Calculated properties

formula  space group  system  functional  result
tetragonal Fe9Co2Pd  P4/mmm, no. 123  -  PBEsol+DMFT  maximum PM-phase persistent d-shell moment 2.191 μB; maximum equal-time d-shell moment 2.556 μB
orthorhombic WVSe4  Cmm2, no. 35  fixed WMoSe4 cell  PBEsol+DMFT  maximum PM-phase persistent d-shell moment 0.411 μB; maximum equal-time d-shell moment 1.856 μB; ratio of the quasiparticle effective mass to the band mass 1.294
Ni3P2  P-4m2  +3% uniaxial strain along [100]  PBEsol+DMFT  maximum PM-phase persistent d-shell moment 0.073 μB; maximum equal-time d-shell moment 1.022 μB; ratio of the quasiparticle effective mass to the band mass 1.220
rhombohedral Ti2Se3  R-3m, no. 166  +1% strain applied along the [11-20] axis  PBEsol+DMFT  maximum PM-phase persistent d-shell moment 0.265 μB; maximum equal-time d-shell moment 1.583 μB; ratio of the quasiparticle effective mass to the band mass 1.307
MgBeMn2Te4  Cm  +4.5% uniaxial strain along [010], other dimensions held  PBEsol+DMFT  maximum PM-phase persistent d-shell moment 4.777 μB; maximum equal-time d-shell moment 4.801 μB
tetragonal FePt3Cd2  P4/mmm, no. 123  fixed FePt3Zn2 cell  PBEsol+DMFT  maximum PM-phase persistent d-shell moment 2.728 μB; maximum equal-time d-shell moment 2.878 μB
monoclinic MnHgF2  C2/m, no. 12  ε_biax = +2% in the (001) plane  PBEsol+DMFT  maximum PM-phase persistent d-shell moment 4.925 μB; maximum equal-time d-shell moment 4.933 μB
rhombohedral RuZrVN2  R3m, no. 160  fixed RuZrNbN2 cell  PBEsol+DMFT  maximum PM-phase persistent d-shell moment 1.558 μB; maximum equal-time d-shell moment 2.312 μB; ratio of the quasiparticle effective mass to the band mass 2.777
tetragonal Ti8Cr  I4/mmm, no. 139  -  PBEsol+DMFT  maximum PM-phase persistent d-shell moment 0.344 μB; maximum equal-time d-shell moment 1.993 μB; ratio of the quasiparticle effective mass to the band mass 1.274
La2TiZnAs2O2  P-4m2  -  PBEsol+DMFT  maximum PM-phase persistent d-shell moment 0.487 μB; maximum equal-time d-shell moment 1.696 μB; ratio of the quasiparticle effective mass to the band mass 1.350
rhombohedral Ti2Co3Sn2  R3m, no. 160  -  PBEsol+DMFT  maximum PM-phase persistent d-shell moment 0.640 μB; maximum equal-time d-shell moment 1.625 μB; ratio of the quasiparticle effective mass to the band mass 1.726
cubic ZrRuCo4  F-43m, no. 216  ε_biax = -2% in the (001) plane  PBEsol+DMFT  maximum PM-phase persistent d-shell moment 0.524 μB; maximum equal-time d-shell moment 1.555 μB; ratio of the quasiparticle effective mass to the band mass 1.718
orthorhombic Mn4Fe5Si3  Imm2, no. 44  -  PBEsol+DMFT  maximum PM-phase persistent d-shell moment 2.299 μB; maximum equal-time d-shell moment 2.582 μB
orthorhombic CuCo5  Cmmm, no. 65  -  PBEsol+DMFT  maximum PM-phase persistent d-shell moment 1.036 μB; maximum equal-time d-shell moment 1.660 μB; ratio of the quasiparticle effective mass to the band mass 2.455
tetragonal CrCoFe6  I4/mmm, no. 139  -  PBEsol+DMFT  maximum PM-phase persistent d-shell moment 1.705 μB; maximum equal-time d-shell moment 2.308 μB
rhombohedral NbZn4  R-3m, no. 166  fixed NbAu4 cell  PBEsol+DMFT  maximum PM-phase persistent d-shell moment 0.230 μB; maximum equal-time d-shell moment 1.797 μB; ratio of the quasiparticle effective mass to the band mass 1.118